At the r²SCAN level, the (010) surface of thorium brannerite (ThTi2O6) (film thickness 5.7 Å) shows a VBM depth below vacuum of 6.26 eV. At the GGA-PBEsol level, the (11-20) surface of SnSi2Ge3 (space group P3m1) (8.0 Å film, hydrogen-capped) shows a VBM depth below vacuum of 4.49 eV. According to HSEsol, the (10-10) surface of Zn2SSe (space group P6_3mc, #186) (film thickness 6.8 Å) has a VBM depth below vacuum of 6.39 eV. According to HSE06@PBE, the (100) surface of GeSiO4 (space group Cmmm, #65) (film thickness 9.2 Å) has a VBM depth below vacuum of 9.20 eV. At the GGA-PBEsol level, the (010) surface of M'-YTaO4 (film thickness 16.3 Å) shows a VBM depth below vacuum of 7.63 eV. At the GGA-PBEsol level, the (11-20) surface of Si2GeSn (space group R3m, #160) (H-passivated thin film, t = 8.2 Å) shows a VBM depth below vacuum of 4.59 eV. At the HSE06@PBE level, an ultrathin sheet of BiSbSeTe2 (space group R3m, #160) (number of layers: 2) (remark: doubtful) shows a VBM depth below vacuum of 5.09 eV. Measurements on PbTe (Fm-3m) find an ionisation energy of 5 eV (sum of gap and electron affinity). At the DFT-LDA level, the (001) surface of rock-salt PbTe (space group Fm-3m) (9.8 Å film) shows a VBM depth below vacuum of 4.99 eV. According to r²SCAN+rVV10, the (11-20) surface of MgCdTe2 (space group R3m, #160) (film thickness 13.9 Å) has a VBM depth below vacuum of 5.86 eV. At the GGA-PBE level, an ultrathin sheet of Si2Se3S shows a VBM depth below vacuum of 6.01 eV. At the DFT-LDA level, an ultrathin sheet of InSbSe3 (space group R3m, #160) (1L nanosheet) (remark: doubtful) shows a VBM depth below vacuum of 5.91 eV. According to AM05, the (110) surface of Li2ClF (space group P4/mmm, #123) (film thickness 11.8 Å) has a VBM depth below vacuum of 7.22 eV. According to GGA-PBEsol, the (010) surface of wurtzite-derived MgGeN2 (film thickness 16.6 Å) has a VBM depth below vacuum of 5.53 eV. At the PBE+D3(BJ) level, the (11-20) surface of Na3I2Br (space group P-6m2, #187) (film thickness 6.5 Å) shows a VBM depth below vacuum of 5.60 eV. According to r²SCAN+D3(BJ), an ultrathin sheet of InTe (space group P-6m2, #187) (1L nanosheet) has a VBM depth below vacuum of 5.67 eV. According to GGA-PBE, the (010) surface of SnSiO4 (space group Cmmm, #65) (film thickness 9.8 Å) has a VBM depth below vacuum of 7.00 eV. At the r²SCAN level, the (100) surface of SrZnNF (space group P4/nmm, #129) (film thickness 3.7 Å) shows a VBM depth below vacuum of 3.05 eV. At the r²SCAN+rVV10 level, an ultrathin sheet of As2Te3 (space group C2/m, #12) (number of layers: 3) shows a VBM depth below vacuum of 4.88 eV. At the GGA-PBEsol level, the (100) surface of GeSi3 (space group C2/m) (12.6 Å film, hydrogen-capped) shows a VBM depth below vacuum of 4.62 eV. Experimentally, GaSb (F-43m) has an ionisation energy of 4.76 eV. According to PBE+D3(BJ), the (10-10) surface of wurtzite GaSb (space group P63mc) (11.2 Å film) has a VBM depth below vacuum of 4.45 eV. In the lab, CsI (Pm-3m) shows an ionisation energy of 6.4 eV (photoemission threshold). According to GGA-PBEsol, the (110) surface of NaCl-type CsI (film thickness 10.8 Å) has a VBM depth below vacuum of 5.20 eV. At the DFT-LDA level, a (101) surface slab of GeO2 (~7 Å thick, outermost O replaced by S) shows a VBM depth below vacuum of 6.28 eV. At the PBE+D3 level, a sheet of Ga2TeSe (space group P-3m1) (2 layers) shows a VBM depth below vacuum of 4.97 eV. At the GGA-PBEsol level, the (100) surface of Pb2SnSe3 (space group Immm, #71) (film thickness 8.5 Å) shows a VBM depth below vacuum of 4.53 eV. According to GGA-PBE, the (11-20) surface of CdZnO2 (space group R3m, #160) (film thickness 8.4 Å) has a VBM depth below vacuum of 5.66 eV. At the GGA-PBEsol level, an ultrathin sheet of In3Sb3Se4S2Te3 (remark: doubtful) shows a VBM depth below vacuum of 5.71 eV. According to r²SCAN, the (10-10) surface of CsCdBr3 (space group P6_3/mmc, #194) (film thickness 13.2 Å) has a VBM depth below vacuum of 6.08 eV. According to GGA-PBE, the (010) surface of CuGaSSe (space group Cc, #9) (film thickness 3.8 Å) has a VBM depth below vacuum of 5.64 eV. According to GGA-PBEsol, the (11-20) surface of GaAlN2 (space group R3m) (6.3 Å film) has a VBM depth below vacuum of 5.81 eV. According to r²SCAN, the (100) surface of NbVO5 (space group Pmn21) (9.3 Å film) has a VBM depth below vacuum of 7.07 eV. At the DFT-LDA level, the (100) surface of Cu3In2AlO6 (space group C2/m, #12) (film thickness 7.1 Å) shows a VBM depth below vacuum of 6.03 eV. According to HSEsol, the (11-20) surface of AlGaMgO4 (space group R3m) (6.3 Å film) has a VBM depth below vacuum of 7.37 eV.